DFT results

compound	symmetry	case	functional	remark	result
amorphous In-Ga-Zn oxide (In:Ga:Zn = 2:3:1)	-	In atom (with a share of the trapped electrons; neighbours O at 2.13, 2.20, 2.37 and 2.42 Å; nearest metal Zn at 2.82 Å; 5.24 Å from the defect) at interstitial H (charge -1; as a hydroxyl; nearest metals Ga at 2.5 Å, In at 2.7 Å, In at 2.8 Å, In at 3.0 Å and Ga at 3.0 Å)	LAK ΔSCF on r2SCAN geometries	not checked against measurements; a learned potential made the glass; it may ionize in a larger cell; metals trap two of the electrons, and in HSE06 such forms are almost never as stable as charge +1; without the cell's charged background, about 0.2 eV higher per unit of positive charge	core-level In 3d binding-energy shift (relative to its element's mean in the defect-free film) -0.76 eV
diamond cubic Si	-	Ni-Al pair (Ni_{i}–Al_{Si}), spin state with total moment 1 μB for defect charge 0 and 0 μB for defect charge -1	HISS + one-dimensional multiphonon theory with HSE06 coupling	other routes probably dominate; depends on where the coupling is taken; such values missed their lab check badly, and real capture can be far faster	direct multiphonon capture cross-section at 300 K (electron capture at charge 0) 9.7e-19 cm²
Sb_Ti-doped TiO2 anatase (I41/amd) at 6.25% Ti-site occupancy (1.8×10^21 cm^-3)	-	neutral dopants in a periodic supercell, undoped r2SCAN lattice parameters, without SOC	HSE06 on r2SCAN geometries	this method missed its lab check	optical effective mass along c (undoped host with as many electrons in rigid bands) 10.8 m_e; optical effective mass perpendicular to c (undoped host with as many electrons in rigid bands) 0.698 m_e
entrance-channel complex of the gas-phase Ga(C2H5)F2 + Zn(C2H5)2 → Ga(C2H5)2F + Zn(C2H5)F exchange reaction	-	S = 0	ωB97X-D3(BJ)	-	Zn-F distance (bond that the reaction forms) 2.58 Å; Zn-F Mayer bond order (bond that the reaction forms) 0.08
O vacancy near the interface of orthorhombic HfO2(100) on amorphous SiO2	-	0.7 Å from interface 1, on the orthorhombic HfO2 side	HISS	one site in one model; the same calculation in HSE06 missed its lab check	transition level above valence band of orthorhombic HfO2 (+1/0) 5.60 eV
elementary step Al(N(CH3)2)3* + RuF5* → Al(N(CH3)2)3F* + RuF4* on RuAl(110) with mixed Al/Ru termination	-	-	harmonic transition-state theory on rev-vdW-DF2	this method missed its lab check on barriers; the barrier may be far too high, as the top wasn't joined to the reactant; no saddle, as the path falls straight to the products; further bonds break past the saddle	log10 of the forward rate constant in s⁻¹ (200 °C, per site at unit coverages) 9.0; log10 of the forward rate constant in s⁻¹ (300 °C, per site at unit coverages) 9.8; log10 of the forward rate constant in s⁻¹ (400 °C, per site at unit coverages) 10.3; log10 of the backward rate constant in s⁻¹ (300 °C, per site at unit coverages) -1.6
aqueous-phase scission of the Si-O linkage by HF in the Si(CH3)(OH)2-OSiH3 cluster representing a low-κ SiCOH dielectric	-	extra explicit waters: 4, etchant: 1 M, mechanism: associative	B3LYP-D4/C-PCM	this method missed its lab check	Gibbs energy rise at 25 °C (between the two points that set ωB97M-V's barrier) 71.6 kJ/mol
rutile GeO2	P4_2/mnm	Ge-site Fe (Fe_{Ge}), charge +1, spin 3/2, about D2h symmetry, nucleus: Ge with 6 O at 1.87 to 1.97 Å, 3.47 Å from the atom with the most spin, mean of 4 alike	DD-PBE0 on HSE06 geometries	the sign means little, as η is near 1	quadrupole coupling eQVzz/h of ⁷³Ge -22.6 MHz
the transition state of the gas-phase ligand exchange ZnCl2 + SiH2I2 → ZnClI + SiH2ClI	-	singlet path	ωB97X-D3(BJ)	-	Si-Cl distance (forming bond) 2.33 Å; Si-Cl Mayer bond order (forming bond) 0.68
bilayer of GaSe-type In2SeTe (Te-In-In-Se from the bottom) on GaSe-type In2SeTe (Se-In-In-Te from the bottom) midway between AbbA BccB and AbbA CaaC stacking	-	stacking listed bottom to top, anions in uppercase	optB86b-vdW	not checked against measurements; sensitive to the choice of valence shells	energy relative to AbbA BccB stacking 22.32 meV per unit cell; interlayer spacing between the facing atomic planes 3.431 Å
protonolysis reaction ScBr3 + (CH3)2NNH2 → Sc(CH3N(CH3)NH)Br2 + HBr in the gas phase	-	-	ωB97X-D3(BJ)	-	reaction entropy at 298 K and 1 bar -21.8 J/(mol K); zero-point contribution to the reaction enthalpy -14.7 kJ/mol
reaction Si3H8* → SiH3SiH2* + SiH3* on Si-terminated IrSi(011) (axes b < a < c) precovered with 4.4 PF3 per nm²	-	cell cross-section 1.57 nm^2	harmonic transition-state theory on RPBE//rev-vdW-DF2	further bonds break past the saddle; the reactant is unbound in this method, so this means little	log10 of the forward rate constant in s⁻¹ (200 °C) -22.7; log10 of the forward rate constant in s⁻¹ (300 °C) -17.0; log10 of the forward rate constant in s⁻¹ (400 °C) -12.9